DFT results

Task: estimate the r2SCAN+D4 result for NH$_{4}$SiBr$_{3}$ in R3m.
Answer: magnetic moment 0.00 μB/atom

Q: What does r²SCAN give for Li2BeF4 in I-42d?
A: The magnetic moment is 0.00 μB/atom.

Q: What does GGA-PBE give for Li2MoO4 in P21?
A: The magnetic moment is 0.00 μB/atom.

Task: estimate the HSEsol result for AlSb (aluminium antimonide).
Answer: magnetic moment 0.00 μB/atom